Simulation summary

r²SCAN run on a-GaZnO (Ga:Zn = 1:1), O atom (bonded to 1 Ga and 2 Zn; to 1 Ga and 3 Zn without the defect; 3.63 Å from the defect) at interstitial H (charge -1; as a hydroxyl; nearest metals Zn at 2.5 Å, Ga at 2.5 Å, Zn at 2.5 Å, Ga at 2.6 Å and Ga at 3.0 Å) (remark: such values missed their lab check; a learned potential made the glass; metals trap two of the electrons; includes a lasting rearrangement of the glass; the sign means little, as η is near 1) finished: C_Q(¹⁷O) = -3.21 MHz, electric-field-gradient (EFG) asymmetry η = 0.98
r2SCAN with semicore states run on amorphous Ga-Zn oxide (Ga:Zn = 2:1), O atom (bonded to 3 Ga at 1.87 to 1.95 Å), defect-free, quenched sample 4 (remark: such values missed their lab check; a learned potential made the glass) finished: C_Q(¹⁷O) = 6.38 MHz
HSE06 on r2SCAN geometries run on a-InGaO (In:Ga = 1:1), O atom (bonded to 3 In and 1 Ga; 3.24 Å from the defect) at an O vacancy holding one H (charge -1; as H on metal; the missing O was bonded to 2 In and 2 Ga; nearest metals Ga at 1.9 Å, In at 2.1 Å, In at 2.2 Å, Ga at 2.3 Å and Ga at 3.6 Å) (remark: such values missed their lab check; a learned potential made the glass; metals trap two of the electrons, and in HSE06 such forms are almost never as stable as charge +1) finished: C_Q(¹⁷O) = -4.07 MHz
r²SCAN run on amorphous mixed oxide of indium, gallium and zinc in the atomic proportions 10:1:1, O atom (bonded to 3 In; 3.79 Å from the defect) at interstitial H (charge +1; as a hydroxyl; nearest metals In at 2.5 Å, In at 2.6 Å, In at 2.6 Å, In at 2.7 Å and In at 3.2 Å) (remark: such values missed their lab check; a learned potential made the glass) finished: C_Q(¹⁷O) = 5.28 MHz, electric-field-gradient (EFG) asymmetry η = 0.67
r²SCAN run on a-InGaO (In:Ga = 1:2), O atom (bonded to 3 In; 3.33 Å from the defect) at interstitial H (charge -1; as a hydroxyl; nearest metals Ga at 2.4 Å, Ga at 2.5 Å, Ga at 2.5 Å, In at 2.9 Å and Ga at 3.2 Å) (remark: such values missed their lab check; a learned potential made the glass; metals trap two of the electrons, and in HSE06 such forms are almost never as stable as charge +1) finished: C_Q(¹⁷O) = 5.90 MHz, electric-field-gradient (EFG) asymmetry η = 0.55
r²SCAN run on amorphous mixed oxide of indium, gallium and zinc in the atomic proportions 3:1:2, O atom (bonded to 4 In; 3.40 Å from the defect) at an O vacancy with one H 2.3 Å away (charge -1; as H on metal; the missing O was bonded to 3 In and 1 Ga; the metals nearest to the vacant site are Ga at 1.8 Å, In at 2.1 Å, In at 2.3 Å, In at 2.7 Å and Zn at 3.0 Å) (remark: such values missed their lab check; a learned potential made the glass; the structure isn't a minimum in HSE06; it may ionize in a larger cell; metals trap two of the electrons, and in HSE06 such forms are almost never as stable as charge +1) finished: C_Q(¹⁷O) = 3.39 MHz, electric-field-gradient (EFG) asymmetry η = 0.59
LAK on r2SCAN geometries run on In2O3 with an amorphous structure, O atom (bonded to 3 In at 2.05 to 2.10 Å), defect-free, melt-quenched sample 5 (remark: such values missed their lab check; a learned potential made the glass; the sign means little, as η is near 1) finished: C_Q(¹⁷O) = -2.99 MHz
r²SCAN run on low-density a-InGaZnO4 (ρ = 5.24 g/cm³), O atom (bonded to 1 In and 2 Ga; 3.37 Å from the defect) at interstitial H (charge +1; as a hydroxyl; nearest metals Ga at 2.4 Å, Ga at 2.6 Å, In at 2.8 Å, In at 3.1 Å and Zn at 3.3 Å) (remark: such values missed their lab check; a learned potential made the glass; includes a lasting rearrangement of the glass) finished: C_Q(¹⁷O) = 5.69 MHz, electric-field-gradient (EFG) asymmetry η = 0.29
HSE06 on r2SCAN geometries run on a-InGaO (In:Ga = 2:1), O atom (bonded to 1 In and 2 Ga; 3.51 Å from the defect) at an O vacancy (charge +2; the missing O was bonded to 3 In; nearest metals In at 2.2 Å, In at 2.3 Å, In at 2.5 Å, In at 3.4 Å and In at 3.4 Å) (remark: such values missed their lab check; a learned potential made the glass; the sign means little, as η is near 1) finished: C_Q(¹⁷O) = -4.95 MHz
HSE06 on r2SCAN geometries run on a-InZnO (In:Zn = 2:1), O atom (bonded to 2 In and 1 Zn; 3.74 Å from the defect) at an O vacancy (charge +2; the missing O was bonded to 1 In and 3 Zn; nearest metals Zn at 1.8 Å, Zn at 2.0 Å, In at 2.7 Å, Zn at 2.7 Å and In at 3.3 Å) (remark: such values missed their lab check; a learned potential made the glass; the sign means little, as η is near 1) finished: C_Q(¹⁷O) = -4.87 MHz
LAK on r2SCAN geometries run on amorphous Ga-Zn oxide (Ga:Zn = 1:5), O atom (bonded to 4 Zn; 3.05 Å from the defect) at an O vacancy with one H 2.5 Å away (charge -1; as H on metal; the missing O was bonded to 1 Ga and 3 Zn; the metals nearest to the vacant site are Ga at 1.6 Å, Zn at 1.6 Å, Zn at 1.7 Å, Zn at 2.5 Å and Ga at 3.2 Å) (remark: such values missed their lab check; a learned potential made the glass; metals trap two of the electrons, and in HSE06 such forms are almost never as stable as charge +1) finished: C_Q(¹⁷O) = -1.17 MHz
LAK on r2SCAN geometries run on a-InZnO (In:Zn = 1:3), O atom (bonded to 3 In and 1 Zn; 3.77 Å from the defect) at an O vacancy with one H 3.4 Å away (charge -1; as H on metal; the missing O was bonded to 3 In and 1 Zn; the metals nearest to the vacant site are In at 1.7 Å, Zn at 2.0 Å, Zn at 2.2 Å, Zn at 2.7 Å and Zn at 3.0 Å) (remark: such values missed their lab check; a learned potential made the glass; it may ionize in a larger cell; metals trap two of the electrons, and in HSE06 such forms are almost never as stable as charge +1; the sign means little, as η is near 1) finished: C_Q(¹⁷O) = -3.68 MHz
LAK on r2SCAN geometries run on a-GaZnO (Ga:Zn = 5:1), O atom (bonded to 3 Ga; 2.96 Å from the defect) at interstitial H (charge -1; as H on metal; nearest metals Ga at 1.5 Å, Ga at 2.7 Å, Ga at 2.8 Å, Ga at 3.2 Å and Zn at 3.4 Å) (remark: such values missed their lab check; a learned potential made the glass; usually not the lowest form at this charge) finished: C_Q(¹⁷O) = 5.99 MHz
r²SCAN run on a-GaZnO (Ga:Zn = 1:2), O atom (bonded to 1 Ga and 3 Zn; 3.75 Å from the defect) at an O vacancy holding one H (charge -1; as H on metal; the missing O was bonded to 1 Ga and 3 Zn; nearest metals Ga at 1.7 Å, Zn at 1.9 Å, Zn at 2.1 Å, Zn at 2.3 Å and Ga at 3.5 Å) (remark: such values missed their lab check; a learned potential made the glass; metals trap two of the electrons, and in HSE06 such forms are almost never as stable as charge +1) finished: C_Q(¹⁷O) = -2.07 MHz, electric-field-gradient (EFG) asymmetry η = 0.44
r2SCAN with semicore states run on amorphous mixed oxide of indium, gallium and zinc in the atomic proportions 2:3:1, O atom (bonded to 2 In and 1 Ga at 1.84 to 2.12 Å), defect-free, melt-quenched sample 8 (remark: such values missed their lab check; a learned potential made the glass) finished: C_Q(¹⁷O) = 5.07 MHz
LAK on r2SCAN geometries run on amorphous mixed oxide of indium, gallium and zinc in the atomic proportions 2:1:3, O atom (bonded to 2 Ga and 1 Zn at 1.86 to 1.95 Å), defect-free, melt-quenched sample 7 (remark: such values missed their lab check; a learned potential made the glass) finished: C_Q(¹⁷O) = 3.43 MHz